Calculated properties

We ran PET-OMat-S (machine-learned potential) on Pd3Ni3GeSi5 [No. 99] and found that its G_H is 51.83 GPa, its VRH-averaged elastic modulus E is 139.6 GPa, its C11 is 168.7 GPa, its C12 is 146.8 GPa, its C13 is 116.1 GPa and its C33 is 291.0 GPa.
When CrP2Se6 [R3] (-3% biaxial strain in the (0001) plane) is calculated with DFT-HSE06, the theoretical bandgap is 0.00 eV.
When C23H11F5Te2S2 [No. 2] is calculated with rVV10, the ρ_calc is 2.213 g/cm3, the average nearest-neighbor distance is 1.301 Å, the b-axis length is 10.65 Å, the lattice parameter c is 12.63 Å and the ⟨d_NN⟩ (Te site, 2-fold coordination) is 2.211 Å.
When Sc3Ag3VTe8 [No. 166] (pressure: 6 GPa) is calculated with N12, the magnetic moment per atom is 0.11 μ_B/atom.